{"formula": "sinoite (Si2N2O)", "case": "substitutional Cu impurity at the Si site, charge -2, spin 1/2, about C1 symmetry, nucleus: Cu with 1 O at 1.85 Å and 3 N at 1.89 to 2.02 Å, part of the defect and with the most spin", "xc": "DD-PBE0 on HSE06 geometries", "remark": "transition-metal guests' couplings missed their lab check; the orbital term is left out, and may be large", "b(⁶³Cu) in A∥ = a + 2b [MHz]": 254}
{"formula": "wurtzite GaN", "sg": "P63mc", "case": "Cu on Ga's site, charge 0, spin 1, about Cs symmetry, nucleus: Cu with 4 N at 1.96 to 1.99 Å, part of the defect and with the most spin", "xc": "HSE06 hybrid DFT", "remark": "transition-metal guests' couplings missed their lab check; the orbital term is left out, and may be large", "b(⁶³Cu) in A∥ = a + 2b [MHz]": 44.2}